Calculated properties

Task: estimate the DFT-HSE06 result for N replacing O near the interface of an amorphous Al2O3 layer on amorphous InGaZnO4 (at a depth of 1.4 Å in amorphous Al2O3 from interface 2, 3-fold coordinated by Al) (remark: one site in one model; includes a wider rearrangement of the stack; not converged with the cell's size; an unsure charge correction; this method missed its lab check; includes rebonding).
Answer: vertical CTL (+5 → +4) referenced to the VBM of a-InGaZnO4 3.02 eV, E_relax after vertical transition (+5 → +4) 1.68 eV and offset ΔQ of the potential energy minima in the configuration coordinate diagram, +5/+4 5.0 amu^½ Å